tetragonal Fe$_2$TeSe$_6$ (space group P4$_2$/mnm) / DFT (r2SCAN) / average DOS within approximately ±0.4 eV of the Fermi level: 0.641 states/eV per atom / spin polarization near E$_F$: 6.54 % / max. atomic spin moment m$_s$: 2.942 μB
triclinic Ti$_2$TaMoC$_3$ (space group P$\bar{1}$), (010) biaxial strain, ε = +1% / DFT-PBEsol / average DOS within approximately ±0.4 eV of the Fermi level: 0.431 states/eV per atom / energy difference ΔE with respect to the unstrained lattice: 3.201 meV per atom / average of the two in-plane principal stresses (tension taken as positive): 4.390 GPa
orthorhombic MgCu$_2$O$_3$ (space group Pmmn) / DFT (r2SCAN) / average DOS within approximately ±0.4 eV of the Fermi level: 0.351 states/eV per atom
orthorhombic Hf$_3$Ir$_5$ (space group Pbam) / MVS (remark: doubtful: the average over energy may be far from the value at the Fermi level itself, and can even change the other way) / average DOS within approximately ±0.4 eV of the Fermi level: 0.332 states/eV per atom
MoAs (space group Cmcm), on the lattice of NbAs / mBEEF / average DOS within approximately ±0.4 eV of the Fermi level: 0.733 states/eV per atom
Ag2Sn2SiGeSe8 (space group C2), -1% biaxial strain in the (010) plane / hybrid DFT (HSE06) / average DOS within approximately ±0.4 eV of the Fermi level: 0.351 states/eV per atom
orthorhombic Ta$_2$NiSi$_3$ (space group Fmmm), lattice parameters set to Zr$_2$NiSi$_3$ values / DFT (r2SCAN) / average DOS within approximately ±0.4 eV of the Fermi level: 0.529 states/eV per atom
cubic Fe$_{13}$Ge$_3$ (space group Pm$\bar{3}$m), uniaxial strain ∥ [111]: -1.5% / hybrid DFT (HSE06) / average DOS within approximately ±0.4 eV of the Fermi level: 0.339 states/eV per atom / spin polarization near E$_F$: -31.31 % / max. atomic spin moment m$_s$: 3.121 μB
Cu6SnTeS8 (space group F-43m) / DFT (r2SCAN) / average DOS within approximately ±0.4 eV of the Fermi level: 0.559 states/eV per atom
rhombohedral ordered Sn$_{0.125}$Ge$_{0.5625}$Si$_{0.3125}$ (space group R3m) / DFT-PBEsol / average DOS within approximately ±0.4 eV of the Fermi level: 0.097 states/eV per atom
cubic Co$_2$AlSi (space group Fm$\bar{3}$m), opposite spins on successive (110) layers / WC / average DOS within approximately ±0.4 eV of the Fermi level: 0.757 states/eV per atom / max. atomic spin moment m$_s$: 0.000 μB
Ti2W2CoPt3Si8 (space group C2/m), at 16 GPa / GAM / average DOS within approximately ±0.4 eV of the Fermi level: 0.468 states/eV per atom
monoclinic Ru$_6$Cu$_2$IrCo$_6$ (space group Cm), +1.6% strain along [001], no Poisson relaxation / HISS (remark: not the ground state) / average DOS within approximately ±0.4 eV of the Fermi level: 0.424 states/eV per atom / spin polarization near E$_F$: -28.94 % / max. atomic spin moment m$_s$: 2.412 μB
rhombohedral MnRuCoGa (space group R3m), lattice parameters set to MnRuIrGa values / DFT (r2SCAN) (remark: doubtful) / average DOS within approximately ±0.4 eV of the Fermi level: 0.637 states/eV per atom / max. atomic spin moment m$_s$: 3.532 μB
tetragonal K$_2$TaAlO$_6$ (space group I4/mmm) / DFT (r2SCAN) / average DOS within approximately ±0.4 eV of the Fermi level: 0.669 states/eV per atom
hexagonal La$_5$ZnPb$_3$ (space group P6$_3$/mcm), (0001) biaxial strain, ε = -1.6% / hybrid DFT (HSE06) / average DOS within approximately ±0.4 eV of the Fermi level: 0.849 states/eV per atom